[ωB97M-V//ωB97X-D3(BJ)] gas-phase dissociation GeCl2(OMe)⁻ → GeCl2⁻ + OCH3 (remark: not checked against measurements): dissociation energy at 0 K = 3.74 eV